Simulation summary

compound & space group & case & method & remark & result \\
\hline
V₃S₄ & C2/m & spins ferromagnetic & GGA-PBE & - & DOS within ~0.4 eV of E_F 0.550 states/eV per atom; spin polarization near E_F 19.05 %; max. atomic spin moment m_s 1.629 Bohr magnetons \\
WHfSTe₃ & P3̄m1 & on the lattice of WMoSTe3 & GGA-PBE & - & DOS within ~0.4 eV of E_F 0.467 states/eV per atom \\
TaNbN2 & Cm & - & GGA-PBE & - & DOS within ~0.4 eV of E_F 0.549 states/eV per atom \\
Ta₂NbAl₉ & Fmmm & +1.6% uniaxial strain along [001] & GGA-PBEsol & - & DOS within ~0.4 eV of E_F 0.187 states/eV per atom; E(ε) − E(0) 3.659 meV atom⁻¹; uniaxial stress σ (positive in tension) 4.527 GPa \\
Ni₅Ge₃ & C2/c & at 5 GPa & PW91 & - & DOS within ~0.4 eV of E_F 0.553 states/eV per atom \\
B₂NP & P3m1 & at 2 GPa & GFN1-xTB (tight binding) & - & DOS within ~0.4 eV of E_F 0.200 states/eV per atom \\
FeAl₂ & Pmmm & - & LDA (VWN) & - & DOS within ~0.4 eV of E_F 0.593 states/eV per atom; max. atomic spin moment m_s 0.838 Bohr magnetons \\
Nb₂MoRu₉ & P4/mmm & at 6 GPa & WC & - & DOS within ~0.4 eV of E_F 1.012 states/eV per atom \\
W₂MoS₉ & Cmmm & at 1.5 GPa & GGA-PBE & - & DOS within ~0.4 eV of E_F 0.628 states/eV per atom \\
simple cubic Sn & - & - & PBE+D3 & - & DOS within ~0.4 eV of E_F 0.575 states/eV per atom \\
Ag3CuNi2Sn2 & Pm & +2% biaxial strain in the (001) plane & DFT-LDA & - & DOS within ~0.4 eV of E_F 0.440 states/eV per atom \\
WMoP2I2 & Pmc21 & -4.5% biaxial strain in the (010) plane, other dimensions held & r2SCAN+D3(BJ) & - & DOS within ~0.4 eV of E_F 0.504 states/eV per atom; E(ε) − E(0) 56.95 meV atom⁻¹; direction-averaged in-plane stress σ_ip (positive for tension) -9.524 GPa \\
FeSe & Cmme & +1.5% uniaxial strain along [010] & DFT-LDA & - & DOS within ~0.4 eV of E_F 0.628 states/eV per atom; max. atomic spin moment m_s 1.956 Bohr magnetons \\
ScTi₄TaGa₈ & C2/m & -1% uniaxial strain along [001] & GGA-PBE & - & DOS within ~0.4 eV of E_F 0.676 states/eV per atom; E(ε) − E(0) 0.855 meV atom⁻¹; uniaxial stress σ (positive in tension) -1.522 GPa \\
HfZr₆TiN₈ & P2/m & +3% uniaxial strain along [010] & GGA-PBEsol & - & DOS within ~0.4 eV of E_F 0.338 states/eV per atom; E(ε) − E(0) 11.06 meV atom⁻¹; uniaxial stress σ (positive in tension) 10.22 GPa \\
FeNiO₂ & C2/m & - & GGA-PBEsol & doubtful & DOS within ~0.4 eV of E_F 0.765 states/eV per atom \\
WMoSe2Te2 & P21/m & +1.6% biaxial strain in the (001) plane, other dimensions held & GGA-PBE & - & DOS within ~0.4 eV of E_F 0.321 states/eV per atom \\
Fe₂Mo & P6₃/mmc & -1% uniaxial strain along [11-20] & GGA-PBEsol & doubtful & DOS within ~0.4 eV of E_F 1.210 states/eV per atom; spin polarization near E_F 10.25 %; max. atomic spin moment m_s 1.181 Bohr magnetons \\
ZrTa₂C₃ & C2/m & - & vdW-DF-cx & - & DOS within ~0.4 eV of E_F 0.282 states/eV per atom; ΔE vs. Immm order -9.378 meV atom⁻¹ \\
CuCr₂S₂Te₂ & Cm & -2.25% biaxial strain in the (100) plane & DFT-LDA & - & DOS within ~0.4 eV of E_F 0.442 states/eV per atom; spin polarization near E_F 20.54 %; max. atomic spin moment m_s 2.439 Bohr magnetons \\
Hf₂Zr₅N₇ & C2/m & C2/m order with 33% unlike pairs & GGA-PBEsol & - & DOS within ~0.4 eV of E_F 0.315 states/eV per atom; energy per atom referenced to the C2/m-ordered phase with 38% unlike pairs 2.369 meV atom⁻¹ \\
Ti₈Mo₄CN₃ & P3̄m1 & at 8 GPa & revPBE & - & DOS within ~0.4 eV of E_F 0.852 states/eV per atom \\
CsKWF₆ & P4/nmm & - & GGA-PBEsol & doubtful & DOS within ~0.4 eV of E_F 0.843 states/eV per atom \\
Cu₂SbBr & P3m1 & - & PBE+D4 & - & DOS within ~0.4 eV of E_F 0.413 states/eV per atom \\